Experimentally, unstrained InGaO3 (β-Ga2O3 type, C2/m) has a band gap of 3.3 eV (approximate).
Q: What does LDA give for InGaO3 (space group R32, rhombohedral) (ε_biax = -2.4% in the (0001) plane)?
A: The theoretical electronic band gap is 1.47 eV.

In experiments on ZnO (P63mc), the band gap is 3.2 eV (wurtzite).
Task: estimate the LDA (VWN) result for wurtzite zinc oxide.
Answer: theoretical electronic band gap 0.70 eV

Q: What does PBE0@PBE give for Ga7AlP3As5 (space group Cm, monoclinic) (ε_biax = +1.6% in the (001) plane)?
A: The theoretical electronic band gap is 2.20 eV.

Task: estimate the PBE result for Mn3Co3Sn2 (space group Amm2, orthorhombic) (ε_biax = -1% in the (001) plane).
Answer: theoretical electronic band gap 0.00 eV

When unstrained ZnSe (wurtzite, P63mc) is measured, the band gap is 2.8 eV (300 K, direct).
Q: What does HSE06@PBE give for zinc selenide (ZnSe) (space group P6_3mc, hexagonal) (fixed ZnS cell)?
A: The theoretical electronic band gap is 2.95 eV.

In experiments on unstrained InSb (zincblende, F-43m), the band gap is 0.17 eV (300 K).
Task: estimate the PBE result for wurtzite InSb (space group P63mc) (+3.6% biaxial strain in the (11-20) plane, other dimensions held).
Answer: theoretical electronic band gap 0.00 eV

Task: estimate the PBE result for CsCl-type iron rhodium (-4.5% biaxial strain in (001), no Poisson relaxation).
Answer: theoretical electronic band gap 0.00 eV

Q: What does RPBE give for Ba2LaNbO6 (space group Fm-3m)?
A: The theoretical electronic band gap is 2.94 eV.

Task: estimate the PBE result for In2GeSiO7 (space group Cm).
Answer: theoretical electronic band gap 2.24 eV

When Ta2O5 (phase not stated) is measured, the band gap is 3.9 eV.
Q: What does WC give for tantalum pentoxide (Ta2O5) (space group Cmmm, orthorhombic)?
A: The theoretical electronic band gap is 2.12 eV.

Task: estimate the PBEsol result for iron monoantimonide (FeSb) (space group Cmcm, orthorhombic).
Answer: theoretical electronic band gap 0.00 eV

Q: What does LDA give for MgCd3Te4 (space group Cm, monoclinic) (ε_biax = +2.4% in the (010) plane)?
A: The theoretical electronic band gap is 0.75 eV.